Calculated properties

According to HSE06 hybrid DFT, NbCrN2 (P4/mmm, #123) (ε_[100] = -1.5%, uniaxial) has a net moment of 0.59 μB/atom.

At the DFT (PBEsol) level, KBiO2 (R-3m, #166) shows a density of 6.765 g/cm³, a mean distance to the nearest neighbour of 2.510 Å, a lattice constant a of 3.575 Å, a lattice constant c of 18.64 Å and a mean distance from the K site to its 6 nearest neighbours of 2.757 Å.

At the r2SCAN meta-GGA level, Ba3HfTi2O9 (Amm2, #38) shows an energy of formation of -3.55 eV/atom.

According to PET-OMat-S (machine-learned potential), VNbO4 (Cmmm, #65) (at p = 4 GPa) has a volume of 11.4 Å³/atom.

According to DFT (PBEsol), YInGa2O6 (R3, #146) (constrained to the ScInGa2O6 lattice) has a lowest optical phonon at the zone centre (negative if imaginary) of 139.7 cm⁻¹, a mean electronic relative permittivity of 4.393, a long-wavelength refractive index (mean over directions) of 2.096 and a birefringence (extraordinary less ordinary index) of -0.063.

At the DFT (PBEsol) level, AgCu2Al3O6 (C2/m, #12) (-1.5% (001) biaxial strain, out-of-plane dimension fixed) shows a mean electron mass of 0.66 m_e.

At the DFT (PBE) level, CaPbHf2O6 (P4/mmm) (remark: doubtful) shows a mean electron mass of 0.71 m_e.

According to DFT (PBE), MoRu (R-3m, #166) (remark: doubtful: it includes the strain energy of another functional's geometry) has an energy relative to the Amm2 structure of -34.24 meV/atom.

At the revTPSS level, KLaZr2O6 (I-42m, #121) ((001) plane strained biaxially by +0.8%) shows a mean electron mass of 1.78 m_e.

At the PET-OMat-S (machine-learned potential) level, In2NSb (R3m, #160) (ε_[11-20] = -0.75%, uniaxial) shows an energy relative to the unstrained cell of 0.033 meV/atom and a uniaxial stress, positive in tension of -0.078 GPa.

According to PET-OMat-S (machine-learned potential), cubic perovskite cesium calcium chloride has a shear modulus (Hill average) of 13.34 GPa, a Young's modulus (Hill average) of 33.75 GPa, an elastic constant C11 of 50.93 GPa, an elastic constant C12 of 10.45 GPa, an elastic constant C44 of 10.03 GPa and a Poisson's ratio (Hill average) of 0.265.

At the revTPSS level, Zn3SiTe (Pmmm, #47) shows a calculated band gap of 0.00 eV.

According to DFT (PBEsol), rocksalt tin selenide (Fm-3m, #225) (ε_[001] = -0.75%, uniaxial) has a lowest optical phonon at the zone centre (negative if imaginary) of 40.18 cm⁻¹.

According to r2SCAN meta-GGA, ZrSSe (P3m1) has a mean electron mass of 0.62 m_e.

According to HSE06@PBE, Cs3RbF4 (Cmmm) has a calculated band gap of 7.22 eV.

At the DFT (PBEsol) level, Cu3Au3Sn2 (P-6m2, #187) ((10-10) plane strained biaxially by -0.8%) shows a density of states within about 0.2 eV of the Fermi level of 0.267 states/eV per atom, an energy relative to the unstrained cell of 0.315 meV/atom and a mean in-plane stress, positive in tension of -0.496 GPa.

At the PET-MAD-S 1.6 (machine-learned potential) level, In3Al3P2Sb4 (P3m1, #156) shows a lowest optical phonon at the zone centre (negative if imaginary) of 27.90 cm⁻¹.

According to DFT (PBE), h-scandium nitride (P63/mmc, #194) has a density of 3.618 g/cm³, a mean distance to the nearest neighbour of 2.151 Å, a lattice constant a of 3.726 Å, a lattice constant c of 4.502 Å and a mean distance from the Sc site to its 4 nearest neighbours of 2.176 Å. Measurements on ScN (Fm-3m) find a density of 4.2 g/cm³.

According to MACE-MPA-0 (machine-learned potential), ordered Sn0.5Si0.5O2 (P2, #3) ((100) plane strained biaxially by -2.4%) has a volume of 14.3 Å³/atom.

According to EAM (force field), Ni4Pd (Immm, #71) (remark: without LO-TO splitting) has a top optical phonon of 285 cm-1.

At the DFT (PBEsol) level, La2Ag4ZnGa (R-3m, #166) shows a density of states within about 0.2 eV of the Fermi level of 0.528 states/eV per atom.

At the PET-MAD-S 1.6 (machine-learned potential) level, ZnI2O6 (P21, #4) ((001) plane strained biaxially by +0.75%) shows a volume of 14.7 Å³/atom.

According to DFT (PBEsol), Nb3CN2 (C2/m, #12) (-2.25% (001) biaxial strain, out-of-plane dimension fixed) has a density of states within about 0.4 eV of the Fermi level of 0.403 states/eV per atom, an energy relative to the unstrained cell of 28.95 meV/atom and a mean in-plane stress, positive in tension of -20.15 GPa.

At the DFT (PBE) level, sulfur (C2/m, #12) shows a density of 2.682 g/cm³, a mean distance to the nearest neighbour of 2.278 Å, a lattice constant b of 3.580 Å and a β of the conventional cell of 101.8 °. Experimentally, S (α, Fddd) has a density of 2.06 g/cm³.

At the r2SCANh level, CaMnF4 (I4/mcm, #140) ((001) plane strained biaxially by +2.4%) shows a calculated band gap of 4.33 eV.

According to vdW-DF-cx, ordered W0.5Mo0.5O3 (Cmm2, #35) (remark: doubtful: it includes the strain energy of another functional's geometry) has an energy of formation of -2.11 eV/atom.

According to PET-OMat-S (machine-learned potential), Ga5AlAs6 (R3, #146) has a bulk modulus of 60 GPa.

At the DFT-LDA level, Li2SnMoO6 (R-3, #148) ((0001) plane strained biaxially by -1.5%) shows a lattice constant a of 4.965 Å, a lattice constant c of 14.09 Å, a density of 5.377 g/cm³, a mean distance to the nearest neighbour of 1.911 Å, a shortest distance from O to its first shell of neighbours of 1.897 Å and a longest distance from O to its first shell of neighbours of 2.039 Å.

At the DFT (PBE) level, TiGe (P63/mmc) (remark: doubtful) shows a mean Fermi velocity of 3.082 10⁵ m/s.

According to DFT (PBEsol), Ga6P2AsSb3 (Pm, #6) ((001) plane strained biaxially by -1.6%) has a lattice constant a of 7.009 Å, a lattice constant b of 4.047 Å, a lattice constant c of 10.15 Å, a density of 5.307 g/cm³, a mean distance to the nearest neighbour of 2.447 Å and a shortest distance from P to its first shell of neighbours of 2.367 Å.

At the SCAN level, Sn2ZrTiO6 (R3m) shows a hole mass (harmonic mean over directions) of 0.776 m_e.

At the revPBE level, K2LiBiCl6 (P4/mmm) (remark: doubtful: it includes the strain energy of another functional's geometry) shows an energy of formation of -1.46 eV/atom.